As1 Pd7 (Fm-3m) by r²SCAN => magnetic moment 0.1 μB per atom